Calculations on triclinic Cr<sub>2</sub>Re<sub>4</sub>O<sub>16</sub>(O<sub>2</sub>)·12H<sub>2</sub>O [P-1, No. 2] with r2SCAN+rVV10 yield a magnetic moment per atom of 0.00 μ_B/atom.
With r2SCAN+rVV10, we obtain for monoclinic Ga<sub>8</sub>O<sub>5</sub>(BO<sub>4</sub>)(BO<sub>3</sub>)<sub>3</sub> [Cm, No. 8] a shear modulus G of 71 GPa and an elastic modulus of 183 GPa.
With r²SCAN, we obtain for Y2NbO5 [P-1] a mass per unit volume of 5.45 g/cm^3, a formation energy with respect to competing phases of 112 meV/atom and a cohesive energy (E<sub>coh</sub>) of 7.03 eV atom⁻¹.
Calculations on Nb4Mn2Ge [Cmmm] (start: r²SCAN) with G0W0@r2SCAN yield a G0W0 quasiparticle weight at the Fermi level (r2SCAN starting point) of 0.67, a G0W0/r2SCAN relative band narrowing at E<sub>F</sub> of 0.00 % and a G0W0 occupied bandwidth (r2SCAN starting point) of 6.40 eV.
With r²SCAN, we obtain for InBS3 [P-1] a formation enthalpy of -0.59 eV atom⁻¹.
With r2SCAN+rVV10, we obtain for VAg2As2 [C2/m] (remark: the magnetic order is undecided) a maximum on-site magnetic moment of 0.74 μB, a magnetisation μ<sub>0M</sub> of 0.00 T, an unsigned degree of spin polarisation at E<sub>F</sub> of 0.00 % and an energetic preference for ferromagnetism over the lowest-lying alternative ordering of -2 meV per magnetic atom.
With r²SCAN, we obtain for tetragonal NiAl<sub>3</sub>Ge<sub>3</sub> [P4/nmm, No. 129] a calculated bandgap energy of 0.00 eV.
Calculations on monoclinic RbLuZnWO<sub>6</sub> [P2<sub>1</sub>, No. 4] with r2SCANh yield a formation enthalpy of -2.57 eV atom⁻¹.
Calculations on monoclinic Sc<sub>3</sub>InSe<sub>6</sub> [C2/c, No. 15] with r2SCAN+rVV10 yield a formation enthalpy of -1.64 eV atom⁻¹.
With r2SCAN+rVV10, we obtain for trigonal NiSc<sub>2</sub>Se<sub>5</sub> [P-3, No. 147] a formation enthalpy of -1.28 eV atom⁻¹.
With r2SCAN+rVV10, we obtain for orthorhombic CrVSbTe<sub>3</sub> [Pmn2<sub>1</sub>, No. 31] a formation enthalpy of -0.37 eV atom⁻¹.
Calculations on BiGeTe3 [P-31c] with r2SCAN+rVV10 yield a bulk modulus K of 24 GPa.
With r2SCAN+rVV10, we obtain for orthorhombic CuIn<sub>2</sub>GeO<sub>6</sub> [Pnma, No. 62] a maximum on-site magnetic moment of 0.66 μB, a magnetisation μ<sub>0M</sub> of 0.00 T and an energetic preference for ferromagnetism over the lowest-lying alternative ordering of -9 meV per magnetic atom.
With r²SCAN, we obtain for trigonal Ag<sub>2</sub>Zn<sub>3</sub>O<sub>4</sub> [P-3m1, No. 164] a mass per unit volume of 7.83 g/cm^3, a formation energy with respect to competing phases of 143 meV/atom, a cohesive energy (E<sub>coh</sub>) of 3.39 eV atom⁻¹ and a density of states at the Fermi energy of 0.47 per eV per atom.
Calculations on PdGa2O3 [C2/m] with r²SCAN yield a cell volume per atom of 11.4 Å³ per atom.
Calculations on tetragonal Ba<sub>3</sub>Sr<sub>4</sub>Hf<sub>6</sub>V<sub>2</sub>As<sub>2</sub>O<sub>17</sub> [I4/mmm, No. 139] with r²SCAN yield a magnetic moment per atom of 0.00 μ_B/atom.